r2SCAN gives HgCrO4 (space group Pmn21) a formation energy of -1.31 eV per atom. RPBE predicts that a Ni2Cu4Sn5(111) slab (space group C2/c) (slab: large) has an adsorption energy of H by RPBE of -0.27 eV, an adsorption energy of S by RPBE of -0.95 eV and an adsorption energy of H less that of S by RPBE of 0.67 eV. r2SCAN, harmonic gives Li2CaMgAl2N4 (space group Pc) a lowest optical phonon at Γ (negative if imaginary) by r2SCAN of 110 cm⁻¹, a highest phonon at Γ without the LO shift by r2SCAN of 734 cm⁻¹, a lowest phonon among the waves that double the cell (negative if imaginary) by r2SCAN of 78 cm⁻¹, a most imaginary phonon (negative, or 0 if there is none) by r2SCAN of 0 cm⁻¹, a top of the phonon spectrum by r2SCAN of 818 cm⁻¹ and a mean phonon frequency by r2SCAN of 422 cm⁻¹. r2SCAN predicts that NiSn2 (space group Cmce) has a bulk modulus of 95 GPa.